First-principles data

uncovered (111) face of aluminum, Cl atom (bonded to Ta; Cl-Ta 2.43 Å) of intact adsorbed TaCl5, at a coverage of 0.91/nm² / r2SCAN ΔSCF on r2SCAN+rVV10 geometries (remark: its lab check passed, but had no case like this) / Cl 2p3/2 binding energy (referenced to the Fermi level, calibrated to one measured line): 198.15 eV
β-Si3N4(0001) surface with 6.0 NH2 and 6.0 NH groups per nm², Cl atom (in Cl4Si2; bonded to Si; one of 4 alike) of the adsorbed product of the step N-Si(SiCl3)Cl2* + H → N-Si(SiCl3)Cl* + HCl (earlier: Si2Cl6 binds at N-H and loses Cl as HCl; SiCl3 = trichlorosilyl), at a coverage of 0.67/nm² / PBEsol ΔSCF on r2SCAN+rVV10 geometries (remark: its lab check passed, but had no case like this; the product may have lower forms) / Cl 2p3/2 BE (vs. E_vac of the adsorbate-free surface, one-point calibration to experiment): 204.41 eV
pristine TiN (100) facet, Cl atom (in Cl3Zr; bonded to Zr, and to Ti of the surface; one of 3 alike) of the adsorbed product of the step ZrCl4 → ZrCl3* + Cl*, at a coverage of 0.86/nm² / r2SCAN ΔSCF on r2SCAN+rVV10 geometries (remark: its lab check passed, but had no case like this; the product may have lower forms) / Cl 2p3/2 binding energy (referenced to the Fermi level, calibrated to one measured line): 199.56 eV
uncovered (111) face of platinum, Cl atom (in BCl2; bonded to B) of the adsorbed product of the step BCl3 → BCl2* + Cl*, at a coverage of 0.94/nm² / PBEsol ΔSCF on r2SCAN+rVV10 geometries (remark: its lab check passed, but had no case like this; the program warned about the relaxation's electronic state; the product may have lower forms) / Cl 2p3/2 binding energy (referenced to the Fermi level, calibrated to one measured line): 198.39 eV
bare (111) surface of cubic bixbyite In2O3, Cl atom (bonded to Mo, and to In of the surface) of intact adsorbed MoO2Cl2, at a coverage of 0.56/nm² / PBEsol ΔSCF on r2SCAN+rVV10 geometries (remark: its lab check passed, but had no case like this; at best metastable, as a reacted form is lower) / Cl 2p3/2 BE (vs. E_vac of the adsorbate-free surface, one-point calibration to experiment): 204.50 eV
uncovered (111) face of copper, Cl atom (in Cl4Ta; bonded to Ta) of the adsorbed product of the step TaCl5 → TaCl4* + Cl*, at a coverage of 1.14/nm² / r2SCAN ΔSCF on r2SCAN+rVV10 geometries (remark: its lab check passed, but had no case like this; the product may have lower forms) / Cl 2p3/2 binding energy (referenced to the Fermi level, calibrated to one measured line): 198.66 eV
hydroxylated monoclinic HfO2(-111) slab carrying 2.3 terminal OH groups, 2.3 bridging OH groups and 2.3 H2O molecules per square nanometer of surface, Cl atom (bonded to Mo) of intact adsorbed MoO2Cl2, at a coverage of 0.76/nm² / PBEsol ΔSCF on r2SCAN+rVV10 geometries (remark: its lab check passed, but had no case like this; a bond of the surface opens) / Cl 2p3/2 BE (vs. E_vac of the adsorbate-free surface, one-point calibration to experiment): 203.77 eV
dimerized Si(100) (2×1) with a monolayer of F, one on each dimer atom, Cl atom (bonded to Ta; Cl-Ta 2.37 Å; one of 4 alike) of intact adsorbed TaCl5, at a coverage of 0.85/nm² / HSE06 ΔSCF on r2SCAN+rVV10 geometries (remark: its lab check passed, but had no case like this) / Cl 2p3/2 BE (vs. E_vac of the adsorbate-free surface, one-point calibration to experiment): 204.78 eV
pristine GaN (10-10) facet, Cl atom (bonded to Si, and to Ga of the surface; Cl-Si 2.13 Å, Cl-surface Ga 2.53 Å; one of 2 alike) of intact adsorbed Si2Cl6, at a coverage of 1.01/nm² / PBEsol ΔSCF on r2SCAN+rVV10 geometries (remark: its lab check passed, but had no case like this; partly dissociated, with a bond stretched by over 18%; at best metastable, as a reacted form is lower) / Cl 2p3/2 BE (vs. E_vac of the adsorbate-free surface, one-point calibration to experiment): 205.30 eV
clean NiSi(010) surface (indexed in Pnma with b as the shortest axis), Cl atom (bonded to Si and Ni of the surface) of reacted NbCl5 (split into Cl3Nb (on Ni and Si), Cl (on Si) and Cl (on Ni and Si)), at a coverage of 0.89/nm² / PBEsol ΔSCF on r2SCAN+rVV10 geometries (remark: its lab check passed, but had no case like this; the thin slab distorts; the surface is metastable, as it has a lower form; other products may be lower) / Cl 2p3/2 binding energy (referenced to the Fermi level, calibrated to one measured line): 198.31 eV
bare (010) β-Ga2O3, Cl atom (bonded to O of the surface) of reacted Cl2 (split into Cl (on O) and Cl (on Ga)), at a coverage of 0.73/nm² / PBEsol ΔSCF on r2SCAN+rVV10 geometries (remark: its lab check passed, but had no case like this; the surface is metastable, as it has a lower form; other products may be lower; less sure, as electrons probably drifted into a level that the hole pulls down) / Cl 2p3/2 BE (vs. E_vac of the adsorbate-free surface, one-point calibration to experiment): 207.12 eV
Si0.5Ge0.5(100)-p(2×2) (clean, asymmetric-dimer model), Cl atom (bonded to Al, and to Si of the surface) of intact adsorbed AlCl3, at a coverage of 0.82/nm² / r2SCAN ΔSCF on r2SCAN+rVV10 geometries (remark: its lab check passed, but had no case like this; one random arrangement of the alloy) / Cl 2p3/2 BE (vs. E_vac of the adsorbate-free surface, one-point calibration to experiment): 204.64 eV
fluorinated wurtzite ZnO(10-10), with 11.9 F per nm², Cl atom (bonded to Si, and to Zn of the surface) of intact adsorbed SiMe3Cl, coverage 0.75 per nm² / r2SCAN ΔSCF on r2SCAN+rVV10 geometries (remark: its lab check passed, but had no case like this; the surface is metastable, as it has a lower form; at best metastable, as a reacted form is lower; a bond of the surface opens) / Cl 2p3/2 BE (vs. E_vac of the adsorbate-free surface, one-point calibration to experiment): 206.70 eV
uncovered (110) face of molybdenum, Cl atom (bonded to W) of intact adsorbed WCl5, at a coverage of 0.89/nm² / r2SCAN ΔSCF on r2SCAN+rVV10 geometries (remark: its lab check passed, but had no case like this; at best metastable, as a reacted form is lower; a charge-transfer final state, so the main line may lie higher) / Cl 2p3/2 binding energy (referenced to the Fermi level, calibrated to one measured line): 197.25 eV
uncovered (111) face of rhodium, Cl atom (bonded to Mo, and to 2 Rh of the surface; one of 2 alike) of intact adsorbed MoCl5, at a coverage of 1.01/nm² / PBEsol ΔSCF on r2SCAN+rVV10 geometries (remark: its lab check passed, but had no case like this; includes a rearrangement of the slab) / Cl 2p3/2 binding energy (referenced to the Fermi level, calibrated to one measured line): 198.73 eV